compound & case & functional & remark & A$_{iso}$(C$\bar{1}$3) at the site of maximum spin density, q = -1 [MHz] \\
\hline
polar-face SiO$_{2}$/4H-SiC structure with one Si atom near the interface replaced by C & 0.9 Å into the amorphous SiO2 from interface 2, the C face, (000-1), of 4H-SiC against SiO2, at a site bonded to 1 C + 3 O & DFT-HSE06 & one site in one model; this method missed its lab check & 95.3 \\